[MACE-MPA-0 (machine-learned potential)] Ge5SiN8 (space group Pm), +1% uniaxial strain along [010]: E_strain = 1.181 meV/atom, uniaxial stress σ (positive in tension) = 3.072 GPa
[r²SCAN+D3(BJ)] Sb2SSeTe, sheet, +1.5% biaxial strain in its plane: E_strain = 3.235 meV/atom, average in-plane stress σ_2D (+ tensile, − compressive) = 1.394 N/m
[GFN1-xTB (tight binding)] MoW2SnS8 (space group P3m1), uniaxial [11-20] strain of -1% (remark: doubtful: it relaxed to a cell whose proportions differ from the given one's by over 8%): E_strain = 0.967 meV/atom, uniaxial stress σ (positive in tension) = -1.854 GPa
[DFT-LDA] rutile WO2 (space group P42/mnm), +2.4% biaxial strain in the (001) plane: E_strain = 27.53 meV/atom, average in-plane normal stress (+ tensile, − compressive) = 16.72 GPa
[PET-OMat-S+D3(BJ) (machine-learned potential)] NiNaKF4 (space group I4mm), uniaxial [110] strain of +2%: E_strain = 1.123 meV/atom, uniaxial stress σ (positive in tension) = 1.260 GPa
[PET-OMAD-S (machine-learned potential)] InB2N3, 2D sheet, uniaxial strain ε_yy = +0.75%, y in-plane and ⊥ shortest lattice vector: E_strain = 1.118 meV/atom, uniaxial stress (tension positive) = 1.330 N/m
[SevenNet-l3i5 (machine-learned potential)] ZnCd3MgTe5 (space group Cm), +2% biaxial strain parallel to (001): E_strain = 3.856 meV/atom, average in-plane normal stress (+ tensile, − compressive) = 0.885 GPa
[revPBE] α-CsCl (space group Pm-3m), +1% biaxial strain parallel to (001): E_strain = 0.896 meV/atom, average in-plane normal stress (+ tensile, − compressive) = 0.374 GPa
[SevenNet-0 (machine-learned potential)] ScInN2 (space group R-3m), -2.25% uniaxial strain along [0001]: E_strain = 4.574 meV/atom, uniaxial stress σ (positive in tension) = -5.246 GPa
[DFT-LDA] LiLa4CuO8 (space group Cmmm), +0.8% uniaxial strain along [100]: E_strain = 0.400 meV/atom, uniaxial stress σ (positive in tension) = 1.461 GPa
[MACE-MPA-0 (machine-learned potential)] RuTiPb2O6 (space group Pmm2), -0.8% biaxial strain parallel to (001): E_strain = 0.987 meV/atom, average in-plane normal stress (+ tensile, − compressive) = -1.576 GPa
[MEAM (force field)] L12 PdCu3 (space group Pm-3m), -1% biaxial strain in the (111) plane: E_strain = 2.295 meV/atom, average in-plane normal stress (+ tensile, − compressive) = -3.153 GPa
[PET-OMat-S (machine-learned potential)] ZnGaInO4 (space group R3m), uniaxial [1-100] strain of -0.75%: E_strain = 0.333 meV/atom, uniaxial stress σ (positive in tension) = -1.144 GPa
[GGA-PBE] μ-Fe7Nb6, (0001) in-plane biaxial strain of +2%, no out-of-plane cell relaxation (remark: doubtful): E_strain = 13.88 meV/atom
[PET-OMat-S (machine-learned potential)] Cu3Co (space group Cmmm), +1.5% biaxial strain parallel to (001): E_strain = 4.511 meV/atom, average in-plane normal stress (+ tensile, − compressive) = 4.096 GPa
[GGA-PBE] MoN (space group P63/mmc), uniaxial ε_[0001] = -4.5%, ε_⊥ = 0 (remark: doubtful): E_strain = 52.61 meV/atom
[PET-OMat-S+D3(BJ) (machine-learned potential)] Ga2AgLiS4 (space group I-42m), -1.2% biaxial strain parallel to (001): E_strain = 1.619 meV/atom, average in-plane normal stress (+ tensile, − compressive) = -1.062 GPa
[SevenNet-l3i5 (machine-learned potential)] ordered CdTe0.75Se0.25 (space group P-43m), (111) in-plane biaxial strain of +1%, no out-of-plane cell relaxation: E_strain = 1.792 meV/atom, average in-plane normal stress (+ tensile, − compressive) = 0.810 GPa
[PET-OMAD-S (machine-learned potential)] SnZnAg6 (space group Pmm2), -2.4% biaxial strain parallel to (100): E_strain = 10.94 meV/atom, average in-plane normal stress (+ tensile, − compressive) = -4.490 GPa
[GGA-PBEsol] SnPbTe2 (space group Pmma), -1% biaxial strain parallel to (001): E_strain = 1.201 meV/atom, average in-plane normal stress (+ tensile, − compressive) = -0.588 GPa
[rigid-ion Morse (force field)] ZrTi3O8 (space group P-4m2), -2.4% biaxial strain in the (110) plane: E_strain = 12.57 meV/atom, average in-plane normal stress (+ tensile, − compressive) = -6.990 GPa
[PET-MAD-S 1.6 (machine-learned potential)] InZr2C MAX phase, -1% biaxial strain parallel to (0001): E_strain = 3.050 meV/atom, average in-plane normal stress (+ tensile, − compressive) = -2.635 GPa
[GGA-PBE] Al2GaInO6 (space group R3), uniaxial ε_[11-20] = +3%, ε_⊥ = 0: E_strain = 9.413 meV/atom, uniaxial stress σ (positive in tension) = 10.18 GPa
[GGA-PBEsol] Al2Ga2Sc3LuO12 (space group R3), uniaxial [0001] strain of +1.2% (remark: doubtful: it includes the strain energy of another functional's geometry): E_strain = 3.428 meV/atom
[SevenNet-0 (machine-learned potential)] anatase-type ZrO2, (001) in-plane biaxial strain of +2%, no out-of-plane cell relaxation: E_strain = 13.74 meV/atom, average in-plane normal stress (+ tensile, − compressive) = 7.023 GPa
[PET-OMat-S (machine-learned potential)] AuCu2Sn (space group Amm2), -1% biaxial strain in the (001) plane: E_strain = 0.711 meV/atom, average in-plane normal stress (+ tensile, − compressive) = -0.692 GPa
[GGA-PBEsol] B1 SrO, uniaxial ε_[001] = +2%, ε_⊥ = 0: E_strain = 3.355 meV/atom, uniaxial stress σ (positive in tension) = 3.252 GPa
[PET-MAD-S 1.6 (machine-learned potential)] WC-type TaAs, +3% biaxial strain parallel to (0001): E_strain = 23.44 meV/atom, average in-plane normal stress (+ tensile, − compressive) = 7.338 GPa
[GFN1-xTB (tight binding)] ordered Ga1.5Al0.5O3 (space group Cm), uniaxial [010] strain of -1%: E_strain = 0.538 meV/atom, uniaxial stress σ (positive in tension) = -1.547 GPa
[PBEsol0] Sc2Ge2Se2S3 (space group P3m1), (0001) in-plane biaxial strain of +1%, no out-of-plane cell relaxation (remark: doubtful: it includes the strain energy of another functional's geometry): E_strain = 10.45 meV/atom
[GGA-PBE] ordered Ta0.5Nb0.5Co2 (space group P-3m1), (0001) in-plane biaxial strain of +2%, no out-of-plane cell relaxation (remark: doubtful): E_strain = 14.02 meV/atom
[GGA-PBE] 14H-SiC, +1.5% biaxial strain parallel to (10-10): E_strain = 7.579 meV/atom, average in-plane normal stress (+ tensile, − compressive) = 7.604 GPa